amorphous Ta$_{0.52}$Y$_{0.37}$Si$_{0.11}$O$_{x}$ / r²SCAN+rVV10 (remark: a learned potential made the glass; this method failed its lab check; its conductivities tend to be low) / Allen–Feldman thermal conductivity κ$_{AF}$ at T = 600 K: 0.860 W m⁻¹ K⁻¹
amorphous Sn$_{0.36}$Zr$_{0.26}$Mg$_{0.2}$Ga$_{0.18}$O$_{x}$ / r²SCAN+rVV10 (remark: a learned potential made the glass) / harmonic lattice specific heat C$_{V}$ at 500 K: 0.541 J g⁻¹ K⁻¹ / harmonic lattice specific heat C$_{V}$ at 600 K: 0.560 J g⁻¹ K⁻¹
amorphous Hf$_{0.5}$Mg$_{0.5}$O$_{x}$ / r²SCAN+rVV10 (remark: a learned potential made the glass; this method failed its lab check; its conductivities tend to be low) / Allen–Feldman thermal conductivity κ$_{AF}$ at T = 100 K: 0.405 W m⁻¹ K⁻¹ / Allen–Feldman thermal conductivity κ$_{AF}$ at T = 150 K: 0.587 W m⁻¹ K⁻¹ / Allen–Feldman thermal conductivity κ$_{AF}$ at T = 200 K: 0.724 W m⁻¹ K⁻¹ / Allen–Feldman thermal conductivity κ$_{AF}$ at T = 250 K: 0.822 W m⁻¹ K⁻¹ / Allen–Feldman thermal conductivity κ$_{AF}$ at T = 400 K: 0.975 W m⁻¹ K⁻¹ / Allen–Feldman thermal conductivity κ$_{AF}$ at T = 500 K: 1.02 W m⁻¹ K⁻¹
amorphous silicon-nitrogen (54 at.% Si and 46 at.% N, ρ = 2.952 g/cm³) / r²SCAN+rVV10 (remark: a learned potential made the glass) / high-frequency dielectric constant ε$_{∞}$: 7.16 / total static dielectric constant: 12.4
amorphous As–Te–S (5 at.% As, 50 at.% Te and 45 at.% S) / r²SCAN+rVV10 (remark: a learned potential made the glass) / harmonic lattice specific heat C$_{V}$ at 500 K: 0.297 J g⁻¹ K⁻¹ / harmonic lattice specific heat C$_{V}$ at 600 K: 0.299 J g⁻¹ K⁻¹
amorphous aluminum-hafnium-oxygen (25 at.% Al, 12.5 at.% Hf and 62.5 at.% O), $\mathrm{C_{Al}}$ / HSE06 (remark: this method missed its lab check; a learned potential made the glass) / standard deviation of the vertical 0 → +1 trap level above the valence band edge, taken over sites: 0.29 eV / standard deviation of the vertical -1 → 0 trap level above the valence band edge, taken over sites: 0.28 eV
amorphous Ge–As–Te (29 at.% Ge, 22 at.% As and 49 at.% Te) / r²SCAN+rVV10 (remark: a learned potential made the glass) / harmonic lattice specific heat C$_{V}$ at 500 K: 0.246 J g⁻¹ K⁻¹ / harmonic lattice specific heat C$_{V}$ at 600 K: 0.247 J g⁻¹ K⁻¹
amorphous Sn39Ga37In24 oxide / r²SCAN+rVV10 (remark: a learned potential made the glass) / high-frequency dielectric constant ε$_{∞}$: 4.18 / total static dielectric constant: 14.5
amorphous silicon-carbon-nitrogen (49 at.% Si, 40 at.% C and 11 at.% N, ρ = 2.613 g/cm³) / r²SCAN+rVV10 (remark: a learned potential made the glass; the glass is under strong stress) / harmonic lattice specific heat C$_{V}$ at 500 K: 1.01 J g⁻¹ K⁻¹ / harmonic lattice specific heat C$_{V}$ at 600 K: 1.07 J g⁻¹ K⁻¹
amorphous antimony-tellurium (50 at.% Sb and 50 at.% Te) / r²SCAN+rVV10 (remark: a learned potential made the glass; this method failed its lab check; its conductivities tend to be low) / Allen-Feldman thermal conductivity at 300 K: 0.163 W m⁻¹ K⁻¹ / thermal diffusivity κ/(ρc) at 300 K: 0.141 mm²/s
amorphous silicon zirconium oxide (Zr/(Si+Zr) = 0.13) / r²SCAN+rVV10 (remark: a learned potential made the glass; the cells have voids; this method failed its lab check; its conductivities tend to be low) / Allen-Feldman thermal conductivity at 300 K: 0.834 W m⁻¹ K⁻¹ / thermal diffusivity κ/(ρc) at 300 K: 0.494 mm²/s
amorphous Hf$_{0.51}$Sr$_{0.3}$Zr$_{0.19}$O$_{x}$ / r²SCAN+rVV10 (remark: a learned potential made the glass; this method failed its lab check; its conductivities tend to be low) / Allen–Feldman thermal conductivity κ$_{AF}$ at T = 600 K: 0.821 W m⁻¹ K⁻¹